First-principles data

| compound | symmetry | case | theory | remark | substitution energy [eV] |
|---|---|---|---|---|---|
| L12 Fe₃Ga | - | Fe-site W (WFe), 1 in 24 | GAM | doubtful: it includes the strain energy of another functional's geometry | 1.7 |
| C14 Laves phase CaCd₂ | - | Ca-site Na (NaCa), 1 in 12 | r2SCAN+SOC | doubtful: it includes the strain energy of another functional's geometry | 0.7 |
| hafnium titanium germanide (HfTiGe) | P31m | Hf-site Ta (TaHf), 1 in 9 | DFT (PBEsol) | - | 0.5 |
| ZrPt3Se5Te3 | P3m1 | Br substituting for Se (site 5 of 5), 1 in 15 | r2SCAN+rVV10 | - | -0.2 |
| Sr2PAt | R-3m | Si substituting for P, 1 in 7 | DFT (PBEsol) | - | 2.9 |
| gamma-Nb₄N₃ | - | Nb-site Pb (PbNb) (5-fold site), 1 in 20 | PET-MAD-S 1.6 (machine-learned potential) | - | 5.0 |
| strontium palladium bismuth oxide (SrPdBi₂O₆) | R3 | Pd-site Pt (PtPd), 1 in 4 | vdW-DF3-opt2 | - | -0.5 |
| RuN2 | Pnnm | V substituting for Ru, 1 in 8 | AM05 | doubtful: it includes the strain energy of another functional's geometry | -1.4 |